Al(CH$_3$CH(CH$_2$)CH$_3$)I* ⟶ Al(CH$_3$CH(CH$_2$)CH$_3$)* + I* over the Al termination of D023-type ZrAl$_3$(110) by rev-vdW-DF2 (remark: this method missed its lab check) -> activation energy from the adsorbed reactant 0.02 eV
loss of one H atom from adsorbed CH$_2$C(C)CC to the Al/Ru-terminated RuAl(110) surface, leaving CHC(C)CC* and H* by optB88-vdW//rev-vdW-DF2 (remark: the same calculation in rev-vdW-DF2 missed its lab check) -> activation energy from the adsorbed reactant 1.17 eV
the reaction Ta(CH3)2* → Ta(CH2)(CH3)* + H* on N-terminated ε-TaN(10-11) by rev-vdW-DF2 (remark: this method missed its lab check) -> activation energy from the adsorbed reactant 0.42 eV
reaction Rh(CH2CHCHCH2)(Cp)* → Rh(CH2CHCCH2)(Cp)* + H* on Rh(111) by rev-vdW-DF2 (remark: this method missed its lab check; an adsorbate's ring lies on the surface, and has nearly left its metal) -> activation energy from the adsorbed reactant 0.65 eV
step CH$_2$NH$_2$* → CH$_2$* + NH$_2$* on the θ phase of CuAl$_2$, (101) facet, Al/Cu-terminated by RPBE//rev-vdW-DF2 -> activation energy from the adsorbed reactant 1.26 eV
the reaction Ti(CH3)2Cp2* → Ti(CH2)(CH3)Cp2* + H* on Si/Ti-terminated C54-TiSi2(131) (axes a < b < c) by r2SCAN+rVV10//rev-vdW-DF2 (remark: the same calculation in rev-vdW-DF2 missed its lab check; the barrier may be too low, as DFT didn't follow the whole path) -> activation energy from the adsorbed reactant 0.83 eV, transition-state energy relative to the gas-phase reactant -1.16 eV
loss of one H atom from adsorbed CH$_3$CH(CH$_3$)NH$_2$ to the Co/Si-terminated CoSi$_2$(110) surface, leaving CH$_3$CH(CH$_3$)NH* and H* by r2SCAN+rVV10//rev-vdW-DF2 (remark: the same calculation in rev-vdW-DF2 missed its lab check) -> activation energy from the adsorbed reactant 0.76 eV, transition-state energy relative to the gas-phase reactant -0.65 eV
reaction Cu(Me-amd)* → Cu* + Me-amd* on Al/Cu-terminated η2-CuAl(001) (axes b < c < a), Me-amd: N,N'-dimethylacetamidinate by RPBE//rev-vdW-DF2 -> activation energy from the adsorbed reactant 0.34 eV, transition-state energy relative to the gas-phase reactant -2.75 eV
Pt(c-C(CH$_2$)CHCHCHCH)(CH$_3$)$_3$* → Pt(CH$_3$)$_3$* + c-C(CH$_2$)CHCHCHCH* on Pt(111) by rev-vdW-DF2 (remark: this method missed its lab check; an adsorbate's ring lies on the surface, and has nearly left its metal) -> activation energy from the adsorbed reactant 0.04 eV
surface step Mo(C$_6$H$_6$)$_2$* → Mo(cyclo[CCHCHCHCHCH])(C$_6$H$_6$)* + H* on an Mo(321) surface pre-dosed with 6.6 CO per nm², 1.67 nm² surface supercell by rev-vdW-DF2 (remark: this method missed its lab check on clean surfaces' barriers; a bond is so stretched that an adsorbate may be little more than its pieces) -> activation energy from the adsorbed reactant 0.75 eV
NiSi(010) surface step CH$_3$N(CH$_3$)CHC(CH$_2$)O(ad) → CH$_3$N(CH$_2$)CHC(CH$_2$)O(ad) + H(ad) (Ni/Si-terminated, cell edges b < a < c) by RPBE//rev-vdW-DF2 -> activation energy from the adsorbed reactant 1.17 eV
reaction Ru(CH2CHCH2)2(cod)* → Ru(CH2CHCH2)(CH2CCH2)(cod)* + H* on Ru(0001) precovered with 10.1 H per nm², 1.59 nm² cell, cod: 1,5-cyclooctadiene by RPBE//rev-vdW-DF2 (remark: the search may have missed a lower arrangement of the layer; the reactant is unbound in this method, so this means little) -> activation energy from the adsorbed reactant 0.90 eV
reaction Si2H6* → 2 SiH3* on Si-terminated IrSi(011) (axes b < a < c) precovered with 2.5 CH2CHCH2 per nm², 1.57 nm² surface supercell by r2SCAN+rVV10//rev-vdW-DF2 (remark: the same calculation in rev-vdW-DF2 missed its lab check on clean surfaces' barriers; it may split as it lands; the path may rise further; only an estimate, as no saddle converged) -> activation energy from the adsorbed reactant 0.17 eV
reaction Si3H8* → SiH3SiH2* + SiH3* on Si-terminated tetragonal MoSi2(112) precovered with 3.6 (Cp) per nm², 1.65 nm² surface supercell by rev-vdW-DF2 (remark: this method missed its lab check on clean surfaces' barriers; the barrier may be too high, as the path starts above the reactants' lowest state; the layer rearranges into a higher form than its reference, and a lower one may exist; the search may have missed a lower arrangement of the layer) -> activation energy from the adsorbed reactant 1.65 eV, transition-state energy relative to the gas-phase reactant 1.24 eV
the reaction SiH2SiH2* → 2 SiH2* on Si-terminated ZrSi2(021) (axes c < a < b) by rev-vdW-DF2 (remark: this method missed its lab check; a much lower path may exist) -> activation energy from the adsorbed reactant 1.56 eV
CHCCCHCCO* → CHCCCHC* + CO* on Ir(100) by optB88-vdW//rev-vdW-DF2 (remark: the same calculation in rev-vdW-DF2 missed its lab check) -> activation energy from the adsorbed reactant 0.56 eV
reaction Ti(N(CH3)2)2Cl2* → Ti(N(CH3)2)2Cl* + Cl* on Al-terminated Al3Ti(110) precovered with 17.1 Al per nm², 1.4 nm² surface supercell by optB88-vdW//rev-vdW-DF2 (remark: the same calculation in rev-vdW-DF2 missed its lab check on clean surfaces' barriers) -> activation energy from the adsorbed reactant 0.32 eV, transition-state energy relative to the gas-phase reactant -0.65 eV, change in apparent activation energy relative to the clean surface, both measured from the gas phase 1.07 eV
loss of one H atom from adsorbed CH$_3$N(CH$_3$)CH$_2$CH$_2$NCH$_3$ to the surface, forming CH$_3$N(CH$_3$)CH$_2$CHNCH$_3$* and H*, on Al-terminated Ni$_2$Al$_3$(10$\bar{1}$1) by rev-vdW-DF2 (remark: this method missed its lab check) -> activation energy from the adsorbed reactant 1.39 eV
reaction Al(CH3)2Cl* → Al(CH3)2* + Cl* on Al-terminated γ-TiAl(110) precovered with 4.4 N(CH3)2 per nm², 1.37 nm² surface supercell by RPBE//rev-vdW-DF2 (remark: the saddle has no imaginary mode on a rigid slab; the layer rearranges into a higher form than its reference, and a lower one may exist; the reactant is unbound in this method, so this means little) -> activation energy from the adsorbed reactant 1.90 eV
reaction Rh(acac)3* → Rh(CH3C(O)CC(CH3)O)(acac)2* + H* on Al/Rh-terminated RhAl(110), acac: acetylacetonate by RPBE//rev-vdW-DF2 (remark: the barrier may be far too high, as the path may not begin at the reactant's lowest pose; the reactant is unbound in this method, so this means little) -> activation energy from the adsorbed reactant 1.26 eV
TaCl(ad) → Ta(ad) + Cl(ad) on the Al-terminated Al$_3$Ta(110) slab pre-dosed with 2.9 I per nm², 1.4 nm² surface supercell by optB88-vdW//rev-vdW-DF2 (remark: the same calculation in rev-vdW-DF2 missed its lab check on clean surfaces' barriers; an adsorbed state may be short-lived) -> activation energy from the adsorbed reactant 0.40 eV, reverse activation energy relative to the separately adsorbed products 0.29 eV
reaction Pt(CH3)2(CO)2* → Pt(CH3)(CO)2* + CH3* on Si-terminated PtSi(011) (axes b < a < c) precovered with 3.8 CH3 per nm², 1.58 nm² surface supercell by rev-vdW-DF2 (remark: this method missed its lab check on clean surfaces' barriers) -> activation energy from the adsorbed reactant 0.34 eV, transition-state energy relative to the gas-phase reactant -0.92 eV, change in apparent activation energy relative to the clean surface, both measured from the gas phase 0.13 eV
the reaction CH2CHCCH* → CH2CHCC* + H* on Si/Ti-terminated Ti5Si3(0001) by r2SCAN+rVV10//rev-vdW-DF2 (remark: the same calculation in rev-vdW-DF2 missed its lab check; run without spin, with rev-vdW-DF2's change with spin added; the program warned about an electronic state) -> activation energy from the adsorbed reactant 1.47 eV, transition-state energy relative to the gas-phase reactant -3.48 eV
elementary step SiH$_2$I$_2$(ads) → SiH$_2$I(ads) + I(ads) on CO-precovered (5.7 nm⁻²) δ-Ni$_2$Si(100) with Ni termination, indexed in the b < a < c setting, 1.05 nm² surface supercell by optB88-vdW//rev-vdW-DF2 (remark: the same calculation in rev-vdW-DF2 missed its lab check on clean surfaces' barriers; the layer rearranges into a higher form than its reference, and a lower one may exist; it may split as it lands) -> activation energy from the adsorbed reactant 0.48 eV